First-principles data

AlLa2Ge2 in C2/c, #15 was studied in DFT (r2SCAN), where its elastic constant (C44) equals 48.4 GPa, its elastic constant (C55) equals 42.3 GPa, its elastic constant (C66) equals 37.3 GPa, its elastic constant (C15) equals 4.5 GPa, its elastic constant (C25) equals -2.1 GPa and its elastic constant (C35) equals 3.9 GPa. GaSrF5 in C2/c, #15 was studied in DFT (r2SCAN), where its electron mass (at 5° from c) equals 0.57 m_e, its electron mass (at 5° from the normal to the bc plane) equals 0.58 m_e and its electron mass (along b) equals 0.61 m_e. Within r2SCAN+U, VCrCa2O6 in P21/c, #14 is found to have a mean Bader basin volume (Ca) of 11.0 Å³, a mean Bader basin volume (Cr) of 7.3 Å³, a mean Bader basin volume (V) of 6.1 Å³ and a mean Bader basin volume (O) of 11.8 Å³. Ca4As2N in I4/mmm, #139 was studied in DFT (r2SCAN), where its states at the Fermi level equals 0.43 per eV per atom.